With DFT-LDA, we obtain for the (0 0 1) surface of ordered Zr0.5Ti0.5O2 [P2/c] (5.2 Å film) (remark: doubtful: it includes the strain energy of another functional's geometry) a surface energy of 1.34 J/m². With SevenNet-l3i5 (machine-learned potential), we obtain for the (100) surface of In4S5Se [C2] (9.7 Å film) a surface energy of 0.24 J/m². Calculations on the (1 0 0) surface of RuNiGe2 [P2_1] (9.5 Å film) with MACE-MPA-0 (machine-learned potential) yield a surface energy of 1.18 J/m². With DFT (PBEsol), we obtain for the (11-20) surface of GaAlSb2 [R3m] (6.6 Å film) (remark: doubtful: it includes the strain energy of another functional's geometry) a surface energy of 0.62 J/m². With DFT (PBEsol), we obtain for the (0 0 1) surface of fcc La (20.4 Å film) a surface energy of 0.84 J/m². With optB86b-vdW, we obtain for the (10-11) surface of rhombohedral Bi [R-3m] (15.1 Å film) (remark: doubtful: it includes the strain energy of another functional's geometry) a surface energy of 0.51 J/m². Measurements on Bi (phase not stated) find a mean surface energy of 0.5 J/m² (513 K). Calculations on the (0 0 1) surface of baddeleyite-type TaNO (10.3 Å film) with SevenNet-0 (machine-learned potential) yield a surface energy of 1.49 J/m². Calculations on the (0 1 0) surface of In2AlPAs2 [Cm] (4.2 Å film) with DFT (PBE) yield a surface energy of 0.46 J/m². With PBE+rVV10L, we obtain for the (11-20) surface of LiBaBi [P-6m2] (4.9 Å film) (remark: doubtful: it includes the strain energy of another functional's geometry) a surface energy of 0.60 J/m². Calculations on the (1 0 0) surface of ordered Hf0.5Zr0.5O2 [C2/m] (17.7 Å film) with MACE-MPA-0 (machine-learned potential) (remark: doubtful: the cells may differ in a second way, such as a distortion that only some of them made, so their differences needn't come from the stated change) yield a surface energy of 0.51 J/m². With DFT (PBEsol), we obtain for the (1 0 0) surface of W2Co2BAs [Pmn2_1] (5.1 Å film) a surface energy of 2.87 J/m². Calculations on the (1 1 0) surface of Si-II (11.9 Å film) with DFT-LDA (remark: doubtful: it includes the strain energy of another functional's geometry) yield a surface energy of 1.38 J/m². As measured, Si (Fd-3m) has a surface energy of 1.81 J/m² (single crystal, (110) face, double cantilever beam). With EAM (force field), we obtain for the (1 1 1) surface of Co [Fm-3m] (4.1 Å film) a surface energy of 3.06 J/m². In the lab, Co (Fm-3m) shows a mean surface energy of 1.95 J/m² (solid-vapour, near melting point). With r2SCAN+rVV10, we obtain for the (001) surface of stishovite (SiO2) [P42/mnm] (4.0 Å film) (remark: doubtful: it includes the strain energy of another functional's geometry) a surface energy of 3.51 J/m². In experiments on SiO2 (phase not stated), the mean surface energy is 0.3 J/m². Calculations on the (0 0 1) surface of HfZr2CN2 [Immm] (14.7 Å film) with DFT (PBE) yield a surface energy of 2.26 J/m². Calculations on the (1 1 0) surface of BeZnO2 [I-42d] (7.5 Å film) with PET-MAD-S 1.6 (machine-learned potential) yield a surface energy of 1.29 J/m².